near-interface N dangling bond back-bonded to two Ga and one Al for Si3N4 on polar Al0.25Ga0.75N faces, distance from interface 2 1.1 Å, within Al0.25Ga0.75N, (000-1) N-face in contact with Si3N4 | DFT-r2SCAN (remark: one site in one model; shallow levels aren't counted) | energetically favoured charge state with EF at the top of the Al0.25Ga0.75N valence band 0.00 e | stable charge q at the Al0.25Ga0.75N conduction-band edge Fermi level position -1 e